DFT results

Q: What does r2SCAN+rVV10 give for tetragonal InGaAs<sub>2</sub> (112) [zincblende (110)] on a cubic InAs (110) substrate, fit 2?
A: The separation work is 1.42 J m⁻², the d<sub>min</sub> across the interface is 2.47 Å and the interface dipole energy is 0.07 eV.

Task: estimate the r²SCAN result for ZnO (10-10) with a Sc<sub>3</sub>In overlayer.
Answer: specific interface energy γ<sub>i</sub> -6.30 J m⁻²

Task: estimate the r2SCAN+rVV10 result for Pm-3m LaPd3(110) on I4/mmm Ca2ZnN2(001).
Answer: minimum atom–atom distance between film and substrate 2.11 Å and interface dipole potential 2.80 eV

Task: estimate the r²SCAN result for crystalline W3Ru on amorphous ZrO2 with 2 O/nm² between them (remark: a learned potential made the glass; this method failed its lab check).
Answer: EWF 4.211 eV

Q: What does r2SCAN+rVV10 give for cubic BaS (100) on a cubic RuSi (100) substrate?
A: The separation work is 1.63 J m⁻², the minimum atom–atom distance between film and substrate is 2.41 Å and the interface dipole potential is -1.47 eV.

Task: estimate the a dielectric-dependent hybrid with spin–orbit coupling result for the YScO<sub>3</sub>–CaZrO<sub>3</sub> heterointerface, coherently strained to (001)-oriented SrTiO<sub>3</sub> (remark: this method failed a lab check: barrier for electrons).
Answer: E<sub>c</sub>(CaZrO<sub>3</sub>) - E<sub>c</sub>(YScO<sub>3</sub>) -1.153 eV

Task: estimate the r2SCAN+rVV10 result for Sb(0001) on Pd2Si(11−21) (Fe2P structure).
Answer: ideal work of separation (W<sub>sep</sub>) 1.09 J m⁻², wetting angle θ 0 deg and vertical distance across the interface 2.27 Å

Q: What does r2SCAN+rVV10 with HSE06 band edges give for CsCl-type PrHg (110) on top of rhombohedral MgTiO<sub>3</sub> (01-12) (remark: this method failed a lab check: a barrier's change between two metals on one substrate; 4f levels left out)?
A: The n-type Schottky barrier height is 0.64 eV and the p-type Schottky barrier height is 4.63 eV.